Calculated properties

crystal, case, theory, remark, Bader charge on Y at the site of attack [e], AIM charge on the departing oxygen atom [e], Bader charge q of the N from the incoming molecule [e], Bader charge q(H) of the transferred atom [e]
glassy Y2O3, "reaction Y-O + NH3 → Y-NH2 + H-O of one molecule with one Y-O bond, site: 2.21 Å Y–O bond (typical), attacked Y CN 6 (O), leaving O with 4 Y neighbours at 94°, 106° and 132° to the bond, end point of the reaction", r2SCAN+rVV10, a learned potential made the glass; other bonds change too; the attacked bond doesn't fully break, 2.19, -1.40, -1.49, 0.59